DFT results

Task: estimate the r²SCAN result for ScHf$_2$VC$_4$ (P2/m).
Answer: shortest C–neighbor distance in the first coordination shell 2.173 Å and maximum first-shell bond length around carbon 2.325 Å

Q: What does r²SCAN give for Ge$_3$Si$_2$C (Cm)?
A: The shortest C–neighbor distance in the first coordination shell is 2.017 Å and the maximum first-shell bond length around carbon is 2.057 Å.

Task: estimate the HSE06+D3 result for C7H4BrNO (P21).
Answer: shortest C–neighbor distance in the first coordination shell 1.079 Å and maximum first-shell bond length around carbon 1.431 Å

Task: estimate the HSE06+D3 result for C$_4$H$_4$Cl$_2$HgN$_2$O (P2$_1$/c).
Answer: shortest C–neighbor distance in the first coordination shell 1.078 Å and maximum first-shell bond length around carbon 1.371 Å

Q: What does r2SCAN+D3(BJ) give for C$_2$H$_6$Br$_2$SSe (P2$_1$/c)?
A: The shortest C–neighbor distance in the first coordination shell is 1.086 Å and the maximum first-shell bond length around carbon is 1.091 Å.

Q: What does HSE06+D3 give for CF$_2$OS (P2$_1$/c)?
A: The shortest C–neighbor distance in the first coordination shell is 1.188 Å and the maximum first-shell bond length around carbon is 1.188 Å.